Calculated properties

DFT-PBE run on SrRh3As [P4mm] finished: net magnetic moment μ = 0.00 μB per atom
r²SCAN+rVV10 run on Ag1 B4 Li2 Mn1 [P-6m2] (remark: the magnetic order is undecided) finished: net magnetic moment μ = 0.33 μB per atom
DFT-r2SCAN run on B1 Pt3 [Cm] finished: net magnetic moment μ = 0.00 μB per atom
DFT-r2SCAN run on C2 N2 Pb1 S2 [Pm] finished: net magnetic moment μ = 0.00 μB per atom
DFT-r2SCAN run on K1 O3 Sn2 Tl1 [Cm] finished: net magnetic moment μ = 0.00 μB per atom
DFT-r2SCAN run on NaGaS2 [Pna21] finished: net magnetic moment μ = 0.00 μB per atom
DFT-r2SCAN run on triclinic Ca5(AsO4)3F apatite finished: net magnetic moment μ = 0.00 μB per atom
DFT-r2SCAN run on C1 Y3 Zn1 [Cmcm] finished: net magnetic moment μ = 0.16 μB per atom
DFT-r2SCAN run on B1 Na3 O3 [Cmc21] finished: net magnetic moment μ = 0.00 μB per atom
DFT-r2SCAN run on Al1 H2 La1 [Cmcm] finished: net magnetic moment μ = 0.00 μB per atom
r²SCAN+rVV10 run on Cl1 H1 N2 Sr4 [R-3m] finished: net magnetic moment μ = 0.00 μB per atom
DFT-r2SCAN run on La3 N1 Pd1 [Pnma] finished: net magnetic moment μ = 0.00 μB per atom